First-principles data

ZnIrTeO6 (space group P-31c) by r2SCAN → average on-site force constant of Zn 78 N/m, average on-site force constant of Ir 690 N/m, average on-site force constant of Te 569 N/m, average on-site force constant of O 228 N/m
Ge2ON2 (space group Cmc21, #36) by r2SCAN → Fröhlich polaron constant α of conduction electrons 0.915, stabilisation energy of the electron polaron 75 meV, electron polaron effective mass 0.38 mₑ, valence-band Fröhlich constant 2.56, stabilisation energy of the hole polaron 217 meV, mean energy of the longitudinal polar phonons 81 meV
NaAu(IO3)4 (space group P1), electrons by HSE06 with spin–orbit coupling → (S²σ/τ)_max at room temperature 12 ×10¹⁰ W/(m K² s), (S²σ/τ)_max at T = 600 K 14 ×10¹⁰ W/(m K² s), (S²σ/τ)_max at T = 900 K 12 ×10¹⁰ W/(m K² s)
InGaTeSe (space group P3m1) by r2SCAN+rVV10 and r2SCAN → mean energy of the longitudinal polar phonons 24 meV